DFT results

FeNi3O4 (space group Pm-3m) was studied in PET-OMat-S (machine-learned potential) (remark: not the ground state), where its Hill-averaged shear modulus G_H equals 74.95 GPa, its Hill Young's modulus E_H equals 198.2 GPa, its ω_max(Γ) of the simulation cell equals 464.9 1/cm, its E_mix (ref. FeO and NiO, both Fm3̄m) equals 24.69 meV per atom, its VRH Poisson's ratio equals 0.322 and its polycrystalline longitudinal elastic wave velocity v_l equals 6.729 km/s. face-centered cubic silver(111) (d_slab = 7.2 Å) was studied in PBE, where its nearest-neighbor distance averaged over all atoms equals 2.921 Å, its height difference between the highest and lowest nuclei in the film equals 4.759 Å and its min. internuclear distance equals 2.921 Å. Within PBEsol, the Co_Pt defect in Ni₉Pt₂Mn (space group P2/m) (substituted fraction x = 1/4) is found to have a N(E) within ~0.4 eV of E_F of 1.346 states/eV per atom, a spin polarisation in the vicinity of the Fermi level of -38.44 %, a net μ_spin per cell of 20.06 μB and a maximum spin magnetic moment on a single atom of 3.108 μB. The (11-20) surface of Li2TaNbO6 (space group R-3) (10.4 Å film) was studied in PBE, where its height difference between the highest and lowest nuclei in the film equals 10.15 Å.